{"formula": "tetragonal Cr3B2 (chromium boride)", "sg": "P4/mbm", "case": "(101) surface, 7.6 Å film", "xc": "PBEsol", "remark": "doubtful: the cells may be in different spin or electronic states, so their differences needn't come from the stated change", "work function [eV]": 4.3}
{"formula": "tetragonal Ag-Cu compound Ag9Cu", "sg": "P4/m", "case": "(110) surface, 18.0 Å film", "xc": "EAM (force field)", "surface energy [J/m²]": 1.1}
{"formula": "Mg6Te5Se", "sg": "C2/m", "xc": "r²SCAN", "elastic Debye temperature [K]": 306.5}
{"formula": "orthorhombic ordered W0.5Mo0.5S0.5Se1.5", "sg": "Pmm2", "case": "Cl dopant on a S site (ClS), 1 in 8", "xc": "PBEsol", "remark": "doubtful: it includes the strain energy of another functional's geometry", "substitution energy [eV]": 1.5}
{"formula": "orthorhombic Ca4SbTe2Br", "sg": "Cccm", "xc": "PET-MAD-S 1.6+D3(BJ) (machine-learned potential)", "bulk modulus [GPa]": 37}
{"formula": "Nb3Rh", "sg": "Fm-3m", "xc": "LDA", "density of states within about 0.2 eV of the Fermi level [states/eV per atom]": 0.680, "mean Fermi velocity [10⁵ m/s]": 3.690}
{"formula": "triclinic VSnSe4 (vanadium tin selenide)", "sg": "P-1", "xc": "r2SCAN+D3(BJ)", "density of states within about 0.4 eV of the Fermi level [states/eV per atom]": 0.540, "spin polarisation near the Fermi level [%]": 55.15, "largest spin moment on one atom [μB]": 1.504}
{"formula": "tetragonal Ru-Rh compound Ru4Rh5", "sg": "I4/mmm", "case": "(100) surface, 8.0 Å film", "xc": "r²SCAN", "surface energy [J/m²]": 2.8}
{"formula": "tetragonal ordered In0.75Ga0.25Sb", "sg": "P-4m2", "case": "neutral missing In atom (VIn) (site 1 of 2), 32-atom cell, from the pure elements", "xc": "r²SCAN", "remark": "doubtful", "defect formation energy [eV]": 2.4}
{"formula": "orthorhombic HfSn2SiO8", "sg": "Immm", "case": "(010) surface, 9.8 Å film", "xc": "HSE06", "computed band gap [eV]": 2.7}
{"formula": "rhombohedral V3MoO6 (vanadium molybdenum oxide)", "sg": "R3", "xc": "r²SCAN", "remark": "doubtful", "density of states within about 0.4 eV of the Fermi level [states/eV per atom]": 0.452, "spin polarisation near the Fermi level [%]": 74.30, "largest spin moment on one atom [μB]": 1.565}
{"formula": "tetragonal SrSeO4", "sg": "I41/a", "case": "(001) surface, 9.1 Å film", "xc": "PBEsol", "ionization potential [eV]": 7.2}